* Au2Zn3Cu3 in Pmmm, (1,1) superlattice: DFT (r2SCAN) mean interatomic distance between zinc and its 12 nearest neighbouring atoms 2.704 angstrom